Computed values

orthorhombic BHf3N2 in Immm, No. 71, (010) face
functional: r2SCAN
remark: on (010), next to B and Hf
N2 dissociation barrier starting from the gas-phase molecule at the r2SCAN level: 0.92 eV
DFT-r2SCAN reaction barrier for N2 dissociation from the adsorbed molecular precursor: 0.26 eV
dissociative chemisorption energy of N2 with fragments on neighbouring sites at the r²SCAN level: -3.22 eV

orthorhombic Al6Cu5 in Immm, No. 71, (001) face
functional: r2SCAN
remark: on (001), nearest to Al
N2 dissociation barrier starting from the gas-phase molecule at the r2SCAN level: 1.84 eV
dissociative chemisorption energy of N2 with fragments on neighbouring sites at the r²SCAN level: 0.22 eV

NiB in Cmcm, (111) surface
functional: r2SCAN
remark: on (111), next to B and Ni
N2 dissociation barrier starting from the gas-phase molecule at the r2SCAN level: 1.87 eV
dissociative chemisorption energy of N2 with fragments on neighbouring sites at the r²SCAN level: -0.70 eV

rhombohedral Hf4N3 in R3m, No. 160, (10-11) face
functional: r2SCAN
remark: on the first side of (10−11)
N2 dissociation barrier starting from the gas-phase molecule at the r2SCAN level: 0.00 eV